DFT results

At the PBEsol+D3(BJ) level, Au2CdSnS4 [I-42m] (remark: without LO-TO splitting) shows a highest zone-center phonon frequency of 328 cm-1.
At the PET-OMat-S (machine-learned potential) level, the lead bismuth oxide PbBi₂O₆ [P-31m, trigonal] (remark: without LO-TO splitting) shows a highest zone-center phonon frequency of 526 cm-1.
At the r2SCAN level, Ca5Ga2As4 [Cmce] shows a density of states within about 0.4 eV of the Fermi level of 0.119 states/eV per atom.
According to WC, the tungsten molybdenum nitride W₅MoN₆ [P3m1, trigonal] ((0001) in-plane biaxial strain of +2%) has a density of states within about 0.4 eV of the Fermi level of 0.700 states/eV per atom.